Calculated properties

Mg2CdSn3O6 (Cm), +4.5% shear strain between [100] and [010] by vdW-DF2 => me* 0.36 m0
LaLuO3 (Imma) by r2SCAN-L => me* 1.12 m0
Ar (Fm-3m), under 4 GPa pressure by HSE06+D3 => me* 0.48 m0 [observed: Ar (solid, Fm-3m) at ambient pressure: electron mass 0.5 m_e (from Wannier series of Xe impurity, impurity exciton spectra)]
ordered BeS0.5Se0.5 (I-42d), (100) biaxial strain, ε = -3% by PBEsol+D3(BJ) (remark: doubtful) => me* 0.34 m0
Mg3Al2O6 (R3m) by PBEsol => me* 0.34 m0
MgPb3Se2Te2 (R3m), -1% biaxial strain in the (10-10) plane by r2SCAN => me* 0.23 m0
POF (P21), +3.6% strain along [001], no Poisson relaxation by HSE06+D3 => me* 1.41 m0
Na2TlInBr4 (P-1) by PBEsol => me* 0.35 m0
AlAsSiS (P3m1), (0001) biaxial strain, ε = -0.5% by LAK => me* 0.56 m0
Ge2Bi2Se5, sheet, -0.5% biaxial strain in its plane by PBEsol => me* 0.11 m0
Ba4SnBr10 (I4/m) by AM05 => me* 1.42 m0
CsIBr (C2/m), C2/m order with 100% unlike pairs by r2SCAN (remark: doubtful) => me* 5.00 m0
vacancy-ordered double perovskite Cs2SnCl6 by WC => me* 0.50 m0
MgZn5S4Se2 (P3m1), under 4 GPa pressure by AK13 => me* 0.31 m0
Sn2GeSiO8 (I-4) by r2SCAN => me* 0.24 m0
Na2InBiCl6 (R3) by MGGAC (remark: doubtful) => me* 2.07 m0
Sc3B2N5 (I-4m2) by PBEsol => me* 0.66 m0
C5FeSe5 (C2/c), (100) biaxial strain, ε = +2% by HSE06 => me* 2.46 m0
C4H6N2S4 (P-1), under 1 GPa pressure by r2SCAN+D3(BJ)-ATM => me* 2.51 m0
MgCd2Zn3Te6 (Pmm2) by PBEsol => me* 0.09 m0
LiAgGa2Se4 (I-4) by HISS => me* 0.19 m0
Mo2W2S7Te (P3m1) by rev-vdW-DF2 => me* 0.46 m0
SrLu2HfO6 (R-3), (0001) biaxial strain, ε = -2% by r2SCAN => me* 0.46 m0
Rb3K2LiSb2 (R-3m) by HSE06 => me* 0.16 m0